Simulation summary

1. NaScAs$_{2}$O$_{7}$ (space group C2, #5): PET-OMAD-S (machine-learned potential) volume 13 Å³ per atom